Calculated properties

At the rev-vdW-DF2 level, TaNBr4* dissociation into TaBr4* and N* on the N-terminated ε-TaN(10-11) surface (remark: this method missed its lab check; a lower path, on which other bonds change too, may exist) shows an intrinsic activation energy of the surface step, from the adsorbed reactant of 2.45 eV.
According to harmonic transition-state theory on RPBE//rev-vdW-DF2, the reaction Ni(iPr-amd)2* → Ni(iPr-amd)* + iPr-amd* on Ni/Si-terminated NiSi(111) precovered with 2.6 Si per nm² (1.54 nm² cell, iPr-amd: N,N'-diisopropylacetamidinate) (remark: the path may rise further; only an estimate, as no saddle converged; may be too fast, as any rise to the separated fragments isn't counted) has a log10 of the reactive sticking coefficient at 300 °C of -20.3.
According to DFT-r2SCAN, an O atom (bonded to 4 Ga at 1.85 to 2.13 Å) (the higher in coupling of 2 such) in Ga-Zn-O in the amorphous phase (Ga:Zn at. ratio 5:1) (pristine, quenched model 8) (remark: such values missed their lab check; a learned potential made the glass) has a ¹⁷O quadrupolar coupling constant C_Q of 2.28 MHz and an asymmetry parameter η of the electric field gradient tensor of 0.64.
At the DFT-r2SCAN level, an O atom (bonded to 1 In and 2 Ga; 3.82 Å from the defect) at an O vacancy holding two H (charge +2; as one H on metal and a hydroxyl; the missing O was bonded to 1 In and 2 Ga; nearest metals Ga at 1.8 Å, Ga at 1.9 Å, In at 2.5 Å, Ga at 3.2 Å and Ga at 3.6 Å) in In-Ga-O in the amorphous phase (In:Ga at. ratio 1:5) (remark: not checked against measurements; a learned potential made the glass; without the cell's charged background, about 0.2 eV higher per unit of positive charge; with the core hole its sign may differ) shows an O 1s binding energy shift in the initial-state approximation, relative to the O mean in the pristine film of -0.34 eV and an initial-state ΔBE(O 1s) vs. the same atom without the defect of 0.12 eV.
According to DFT-HSE06, an N vacancy with added H and F near the interface of Al2O3 on GaN(0001) (1.5 Å inside GaN from interface 1, Al2O3/GaN on the (0001) Ga face) (remark: one site in one model; its depth differs with its charge; this method missed its lab check) has a trap energy ET − EV for the +3/+1 transition, with respect to the GaN valence band of 1.87 eV.
According to RPBE on r²SCAN geometries, Rh diffusion via vacancies in Ti3SiC2 (No. 194) (substituting for Si, as a complex with a vacant Si site) (remark: the same calculation in r2SCAN missed its lab check; a lower path may be missing; diffusion in real samples may be far faster) has a Q with thermal equilibrium vacancies (relative to bulk Si) of 2.72 eV.
At the r²SCAN+rVV10 level, a lone Re ad-atom on Au(100) (remark: the adatom is metastable, as it's lower once it enters or rearranges the surface) shows a minimum adatom–Au distance in the ground-state adsorption geometry of 2.60 Å, an adsorption height at the most stable site, measured from the clean surface's topmost atom of 1.23 Å, a Bader charge at the most stable site of 0.60 e and an adatom local spin magnetic moment, magnitude, by Hirshfeld analysis at the energetically most favourable site of 3.29 Bohr magnetons.
According to DFT (LDA), Ca and Nb co-doped wurtzite GaN (16.7% and 8.33% of cation sites, respectively) (0 GPa, one Ga36Ca8Nb4N48 quasirandom supercell, lowest of the unconstrained ferroelectric switching paths found, 48 formula units) (remark: not checked against measurements) has a polarization switching barrier of 84.7 meV per formula unit.
According to harmonic transition-state theory on RPBE//rev-vdW-DF2, the reaction HCOOH* → COOH* + H* on Ru(10-15) precovered with 8.9 O per nm² (1.35 nm² cell) (remark: the layer rearranges into a higher form than its reference, and a lower one may exist; the search may have missed a lower arrangement of the layer; any barrier to entering the layer is left out) has a log10 of the unblocked reaction probability per gas-surface encounter at 300 °C (no blocking by the layer) of -11.1.
According to DFT-HSE06, interstitial O in amorphous In-Ga-Zn oxide (In:Ga:Zn = 2:1:2) (mean over sites, Fermi level at the conduction band minimum, against ½O2) (remark: a learned potential made the glass; not checked against measurements, and a related check on crystals missed) has an energy required to form the defect in charge state -2 of -0.66 eV.
At the r²SCAN with a full core hole level, an O atom (neighbours Ga at 1.87 Å (which has 4 O), Ga at 1.92 Å (4 O), Ga at 2.12 Å (5 O); 3.95 Å from the defect) at an O vacancy (charge +2; the missing O was bonded to 1 In and 2 Ga; nearest metals Ga at 2.4 Å, In at 2.5 Å, Ga at 2.9 Å, Ga at 2.9 Å and Ga at 3.3 Å) in amorphous multicomponent oxide with In, Ga and Zn cations in a mole ratio of 1:4:1 (1 eV broadening, energies calibrated against the measured ZnO peak) (remark: such values missed their lab check; a learned potential made the glass) shows an O K-edge onset energy (σ = 0.25 Mb) of 531.79 eV, an O K-edge XAS centroid (528–548 eV) of 538.59 eV, an O K-edge XANES peak energy (peak 1 of 3) of 534.9 eV, a position of the 2nd of 3 oxygen K-edge absorption peaks of 538.2 eV and an oxygen K-edge NEXAFS peak position (3rd peak out of 3) of 541.1 eV.
According to DFT-r2SCAN, antisite Ga on the As sublattice next to an As monovacancy in zinc-blende GaAs (charge -1, atom: Ga with 3 As at 2.39 to 2.40 Å, 2.9 Å from the defect) has a ground-state Bader charge of Ga of 0.61 e and a defect-induced change in the Bader charge on gallium of -0.06 e.
At the PBEsol on rescaled r²SCAN geometries level, a suspended 0.74 nm diameter [10-10]-oriented nanowire of Pd2Al3 (No. 164) (20 atoms per unit cell, composition Al12Pd8) (remark: partly reconstructed from the ideal cut; a lower structure may have been missed) shows a density of states at the Fermi level of 0.518 states/(eV atom).
According to PBEsol on HSE06 geometries, Ge on Al's site next to Zn on Al's site in alpha-Al2O3 (R-3c) (charge +1, spin 1/2, about C1 symmetry, nucleus: O with 4 Al at 1.86 to 1.98 Å, 4.62 Å from the atom with the most spin) has a ¹⁷O hyperfine coupling (Axx + Ayy + Azz)/3 of -2.52 MHz, an anisotropic ¹⁷O hyperfine coupling constant b (A∥ = a + 2b) of -6.12 MHz, an eQV_zz/h at the ¹⁷O nucleus of 1.71 MHz and a local spin population from Voronoi analysis of 0.038 electrons.
According to DFT-HSE06, a F atom occupying a C lattice site next to a vanadium atom occupying a Si lattice site in 4H-SiC (No. 186) (4H polytype, charge +2, spin 1, on the hexagonal site of C and the quasi-cubic site of Si, about C1 symmetry, nucleus: Si with 4 C at 1.86 to 1.89 Å, 3.09 Å from the atom with the most spin) has a local spin population from Voronoi analysis of 0.008 electrons, a spin-up minus spin-down s occupation in the atom's PAW sphere of 0.003 electrons, a p-projected spin magnetization within the atom's PAW sphere of 0.005 electrons and a d-orbital spin population in the atom's PAW sphere of -0.001 electrons.
According to HSE06 on r²SCAN+rVV10 geometries, BaZrO3 perovskite with 1 W on Zr sites and 1 barium vacancy per 8 f.u. (space group R3m, lowest-energy configuration sampled, fully relaxed at zero pressure) (remark: not checked against measurements) has a calculated electronic band gap of 3.78 eV.
At the RPBE on r²SCAN geometries level, interstitial Cr (Cr_i) diffusion in RuSi (No. 221) (remark: not checked against measurements; too small to resolve in some methods) shows a migration energy for three-dimensional diffusion of 0.12 eV and an activation energy for migration as a true interstitial, with no stop on a host atom's site of 0.12 eV.
According to DFT-PBEsol, Cr migration by the interstitial mechanism in α-quartz GeO2 (P3121) (path: the lowest for long-range travel along one line, charge +3) (remark: a rival form or path lies close; the supercell may bias an open shell's anisotropy; not checked against measurements) has a lowest principal component of the activation elastic dipole tensor, transition state minus the orientation average of the ground state (positive if the crystal expands) of 0.5 eV, a middle principal value of the elastic dipole difference between the transition state and the orientational average of the ground state, positive for expansion of 1.3 eV and a ΔP_max, largest principal elastic dipole of the transition state after subtracting the orientation-averaged ground-state dipole (positive for dilatation of the crystal) of 2.1 eV.
At the r²SCAN+rVV10 level, the etch step (*O)SiF3 + HF(g) + H2O(g) → *OH + H2O(g) + SiF4(g) (HF breaking the last Si-O back bond, with H2O as the proton's relay; once the site has reacted with 2 HF) on amorphous SiO2 surface with 1.4 free OH/nm² (initial d(Si-F) = 1.56, 1.57, 1.58 Å and d(Si-O) = 1.59 Å at the reacting Si, 1.59 Å bond broken, cell area 1.45 nm²) (remark: this method missed its lab check on barriers; one patch of a glass that a learned potential made; one site of one small amorphous model; the surface is metastable, as it has a lower form) shows an activation energy from the adsorbed state of 0.40 eV, a ΔE‡ measured from the separated reactants of -1.00 eV, a reverse activation barrier with respect to the adsorbed final state of 0.28 eV and an overall activation energy (maximum energy rise from any state to any later state, desorption included) of 1.40 eV.
According to ωB97M-V//ωB97X-D3(BJ), gaseous VH(vinyl)3 (name: hydridotrivinylvanadium) has a proportion of V 3d character in the vertically ionised molecular orbital of 84 %, a proportion of C 2p character in the vertically ionised molecular orbital of 14 % and a √⟨r²⟩ of the orbital emptied upon vertical ionization of 1.4 Å.
According to ωB97M-V/C-PCM//B3LYP-D4, the aqueous cleavage of the Si-O bond of Si(CF3)(OH)2-OSiH3 (a cluster model of a low-k film or a silane's monolayer) by water (3 further explicit waters, in pure water, associative path) (remark: this method missed its lab check; in ωB97M-V/SMD it lies below a neighboring minimum, so is no barrier from that side) has a Gibbs free energy change from the isolated reactants to the second transition state (hydrogen transfer) at 25 °C of 42.5 kJ mol⁻¹ and a ΔG(TS3, H transfer) vs. separated reactants at 25 °C of 45.9 kJ mol⁻¹.
At the B3LYP-D4/C-PCM level, the GeH(GeH3)(OH)-GeH3 germanium cluster model with its Ge-Ge bond oxidized by H2O2 and F⁻ in aqueous solution (one-step oxidation by 1 molar preassociated etchant with 3 added explicit waters) (remark: this method missed its lab check; ωB97M-V's barriers for Ge and SiGe are far above those from measured etch rates) shows a Gibbs free energy rise ΔG (25 °C, between the two barrier-defining points of ωB97M-V) of 128.8 kJ mol⁻¹.
According to DD-PBE0 on HSE06 geometries, a Mn atom occupying an Y lattice site in cubic Y2O3 (charge -1, spin 5/2, on the Y site with 6 O at a mean 2.28 Å, about S6 symmetry, nucleus: Mn with 6 O at 2.30 Å, part of the defect and with the most spin) (remark: transition-metal guests' couplings missed their lab check; the orbital term is left out, and may be large) has a ⁵⁵Mn isotropic hyperfine coupling constant of -162 MHz and a ⁵⁵Mn anisotropic hyperfine coupling b (A∥ = a + 2b) of -1.60 MHz.
According to HSE06 on r²SCAN geometries, a Zn atom (bonded to 5 O; to 4 O without the defect; 2.56 Å from the defect) at an O vacancy holding two H (charge +2; as one H on metal and a hydroxyl; the missing O was bonded to 4 Zn; nearest metals Zn at 1.9 Å, Zn at 2.0 Å, Zn at 2.4 Å, Zn at 2.7 Å and Zn at 3.5 Å) in Ga-Zn-O in the amorphous phase (Ga:Zn at. ratio 1:5) (remark: such values missed their lab check; a learned potential made the glass) has a ⁶⁷Zn NMR quadrupolar coupling parameter C_Q of -24.8 MHz.